transition-state theory on rev-vdW-DF2//r2SCAN+rVV10 gives the reaction aniline → NHPh* + H* (by N-H scission) on fluorine-functionalized amorphous Al₂O₃ at a coverage of 7.2 F/nm² (1.11 nm² cell, gas at 10 Pa) (remark: this method missed its lab check on sticking probabilities; includes a rearrangement of the surface; one patch of a glass that a learned potential made; the slab has a lower form; with estimated vibrations) a log10 of the rate constant from the adsorbed state in s⁻¹ at 250 °C of -3.9.